First-principles data

formula & symmetry & functional & bulk modulus B [GPa] \\
\hline
Ir4PdSc5 & P4/mmm & DFT (PBEsol) & 168 \\
Zn3Zr2 & Cmcm & MACE-MPA-0 (machine-learned potential) & 82 \\
BInNP & Cm & PET-MAD-S 1.6 (machine-learned potential) & 88 \\
AgCuF3 & Pnma & SevenNet-l3i5 (machine-learned potential) & 69 \\
Ba2NH & P-3m1 & DFT (PBEsol) & 34 \\
ordered AlSi0.5Ge0.5O3 & P31m & HSE06 hybrid DFT & 156 \\
CrPd2V5 & P-4m2 & DFT (PBEsol) & 202 \\
Ti2NiPtAl10 & I4/mmm & PET-OMat-S (machine-learned potential) & 110 \\
ordered BaCu2Te0.75Se1.25 & Pm & MACE-MPA-0 (machine-learned potential) & 49 \\
Al4B4N7P & Pm & PET-MAD-S 1.6 (machine-learned potential) & 216 \\
As2BeSi & Pmn21 & SevenNet-0 (machine-learned potential) & 65 \\
Fe13Ir3 & P4/mmm & r2SCAN meta-GGA & 206 \\
Li3NbO4 & Pmn21 & DFT (PBEsol) & 56 \\
AlCaGa2Mg & I-4m2 & DFT (PBEsol) & 57 \\
AlBaOSr2 & P4/mmm & MACE-MPA-0 (machine-learned potential) & 38 \\
La4Fe2AlGaC2 & I4/mmm & MACE-MPA-0 (machine-learned potential) & 73 \\
Co3Hf2Zr & P4/mmm & PET-OMat-S (machine-learned potential) & 136 \\
GaGe2V5 & I4/mcm & DFT (PBEsol) & 187 \\
CoFe3MnNi & P4mm & MACE-MPA-0 (machine-learned potential) & 144 \\
AuBa8In2 & C2/m & PET-MAD-S 1.6 (machine-learned potential) & 17 \\
Ag2As2AuK3 & C2/m & PET-OMat-S (machine-learned potential) & 22 \\
Ga2S2SeTeZn & P1 & PET-OMat-S (machine-learned potential) & 38 \\
LaNa2S4Y & P2/m & vdW-DF2 & 41 \\
perovskite GeO3Zn & Pnma & MACE-MPA-0 (machine-learned potential) & 191 \\